First-principles data

The (010) facet of Sr3SiO [Pnma, No. 62] (terminated by half a plane of Sr, with O beneath, from the bulk band edges) was studied in HSE06, where its ionization energy equals 1.84 eV. Within HSE06, a scandium vacancy in ScSiTe3 [P-31m, No. 162] (remark: further charges may be stable) is found to have a transition level above valence band (+1/0) of 0.57 eV, a transition level below conduction band (+1/0) of 0.67 eV, a transition level above valence band (0/-1) of 0.68 eV, a transition level below conduction band (0/-1) of 0.56 eV, a transition level above valence band (-1/-2) of 1.01 eV and a transition level below conduction band (-1/-2) of 0.23 eV. Within r2SCAN, the (110) facet of LaBiAl2O6 [Imm2, No. 44] (terminated by Bi0.5O1.5 (out of BiO2), with Al beneath) is found to have a surface energy of 1.34 J/m2. A substitutionally disordered alloy of Pb0.255Ba0.745S [Fm-3m, No. 225] was studied in r2SCAN+rVV10, where its mixing energy equals 9.9 meV/atom, its interaction parameter equals 0.105 eV per shared site, its density equals 5.00 g/cm³ and its volume above Vegard's law equals 0.5 %. Within r2SCAN+rVV10, GaSnSe3 [Cmc21, No. 36] is found to have a calculated band gap of 0.00 eV. Within HSE06, Ga vacancy in Cu2InGaS4 [I-4] is found to have a transition level above valence band (0/-1) of 0.48 eV, a transition level below conduction band (0/-1) of 1.19 eV, a transition level above valence band (-1/-2) of 0.76 eV, a transition level below conduction band (-1/-2) of 0.91 eV, a transition level above valence band (-2/-3) of 1.27 eV and a transition level below conduction band (-2/-3) of 0.40 eV. Within r2SCAN+rVV10 with HSE06 band edges, antisite tellurium on the sulfur sublattice in ordered Cd0.2Zn0.8Te0.8S0.2 [Imm2, No. 44] (optimal growth conditions for forming the defect) (remark: Its formation energy is below zero at every Fermi level, so either the crystal takes up this defect in bulk, or a competing phase that would limit it isn't listed) is found to have a formation energy with Fermi level at valence band top (charge 0) of -0.13 eV. Within HSE06, Al on Si's site next to a vacancy of O in α-quartz SiO2 [P3221] is found to have a transition level above valence band (+1/-1) of 3.89 eV and a transition level below conduction band (+1/-1) of 3.90 eV. Within r2SCAN, the (001) facet of AgMnS2 [C2/m, No. 12] (terminated by half a plane of Ag, with S beneath) is found to have a work function of 4.69 eV. Within r2SCAN with HSE06 band edges, aluminum at the magnesium position in CaMg2As2 [P-3m1, No. 164] is found to have a transition level above valence band (+1/0) of 1.88 eV and a transition level below conduction band (+1/0) of 0.03 eV. Within HSE06, Al on Zr's site next to N on O's site in monoclinic ZrO2 [P21/c] (remark: Al_Zr–N_O(+4) has rearranged away from the named sites) is found to have a metastable transition level above valence band (+5/+4) of 0.57 eV and a metastable transition level below conduction band (+5/+4) of 4.64 eV. The (101) facet of ordered Ge0.75Si0.25 [P-4m2, No. 115] (terminated by 2 Ge, with GeSi beneath, from the bulk band edges) was studied in HSE06, where its electron affinity equals 4.12 eV. The (10-11) facet of Ca3Mg2Cu2Sb4 [P-3m1, No. 164] (Cu-terminated, with Sb, Ca, Mg and Sb beneath) was studied in r2SCAN+rVV10, where its tensile surface stress averaged over directions equals 0.1 N/m. The (10-1) facet of cryolite-type sodium hexafluoroscandate (F-terminated, with F beneath, from the bulk band edges) was studied in r2SCAN, where its electron affinity equals 0.75 eV. Within r2SCAN, the (110) facet of Sm2(CN2)3 [C2/m, No. 12] (CN2-terminated, with Sm beneath, from the bulk band edges) (remark: 4f levels left out) is found to have an ionization energy of 5.84 eV. Within r2SCAN, the (110) facet of Ru2NbIn [Fm-3m, No. 225] (Ru2NbIn-terminated, with Ru2NbIn beneath) is found to have a work function of 4.44 eV. A neutral nickel vacancy in CaCu5-type ThNi5 (2c site (1/3, 2/3, 0), Ni-rich conditions) was studied in r2SCAN, where its unrelaxed formation energy equals 1.16 eV and its change of net moment equals -0.5 μB. A native arsenic interstitial in CuAu-I ordered In0.5Ga0.5As [P-4m2, No. 115] (optimal growth conditions for forming the defect) was studied in r2SCAN+rVV10 with HSE06 band edges, where its formation energy with Fermi level at valence band top (charge +3) equals 2.72 eV, its formation energy with Fermi level at valence band top (charge +2) equals 2.88 eV, its formation energy with Fermi level at valence band top (charge +1) equals 2.12 eV, its formation energy with Fermi level at valence band top (charge 0) equals 2.65 eV and its formation energy with Fermi level at valence band top (charge -1) equals 3.50 eV. Within r2SCAN, t-lanthanum vanadate is found to have an energy above hull of 0.0 meV/atom, a cohesive energy of 6.61 eV/atom and a density of 4.62 g/cm³. Within HSE06, the (01-12) surface of MnZr(BO3)2 [R-3] (ending in half a plane of O over half a plane of B2O2, half a plane of O and MnZr, from the bulk band edges) is found to have an ionization energy of 7.60 eV. A substitutionally disordered alloy of Y2Sc2Ir7Ge6 [Im-3m, No. 229] was studied in r2SCAN, where its formation energy equals -0.93 eV/atom. Within r2SCAN+rVV10 with HSE06 band edges, interstitial S in Cs3AsS4 [Pnma] is found to have a unpaired electrons (charge +2) of 0.00, a unpaired electrons (charge +1) of 1, a unpaired electrons (charge 0) of 0.00, a unpaired electrons (charge -1) of 1 and a unpaired electrons (charge -2) of 0.00. The (011) facet of Ba3Al2As4 [Pnma, No. 62] (Ba-terminated, with As beneath, from the bulk band edges) was studied in r2SCAN+rVV10, where its electron affinity equals 2.37 eV. Within r2SCAN with HSE06 band edges, sodium at the calcium position in LiCa7Ge3H3 [Pnma, No. 62] (Wyckoff 8d, x = 0.09, y = 0.11, z = 0.94, optimal growth conditions for forming this defect) is found to have a formation energy with Fermi level at valence band top (charge +1) of 1.15 eV, a formation energy with Fermi level at valence band top (charge 0) of 0.71 eV and a formation energy with Fermi level at valence band top (charge -1) of 0.86 eV.